Formula	Space group	Case	Method	Remark	Defect formation enthalpy ΔH_f [eV]
InAl3As4	I212121	neutral Al vacancy (site 1 of 3), 32-atom cell, from the pure elements	PBEsol+D3(BJ)	doubtful: it includes the strain energy of another functional's geometry	3.9
InGa3P3Sb	Pmm2	neutral In vacancy, 32-atom cell, from the pure elements	DFT (LDA)	doubtful: it includes the strain energy of another functional's geometry	1.6
AgLaBaS3	P21/m, monoclinic	neutral V_S (6-fold site), supercell size: 24 atoms, reference: pure elements	MS0	doubtful: it includes the strain energy of another functional's geometry	3.4
W3NbSe6Te2	Pm, monoclinic	neutral Li_i, supercell size: 24 atoms, reference: pure elements	DFT-HSE06	doubtful: it includes the strain energy of another functional's geometry	-1.2
W2GaSi3	P4mm	neutral W vacancy (next to 1 Ga and 9 Si), 24-atom cell, from the pure elements	DFT (LDA)	doubtful: it includes the strain energy of another functional's geometry	3.7
PdRhV6	Pm-3, cubic	neutral Vac_Rh, supercell size: 32 atoms, reference: pure elements	DFT-HSE06	doubtful: it includes the strain energy of another functional's geometry	5.2
Al6P3AsSb2	P3m1, trigonal	neutral P_Al (site 1 of 6), supercell size: 48 atoms, reference: pure elements	DFT-PBEsol	-	1.2
Sn2S3Te	P1	neutral S vacancy (site 2 of 6), 24-atom cell, from the pure elements	HSE06+D3(BJ)	doubtful: it includes the strain energy of another functional's geometry	2.1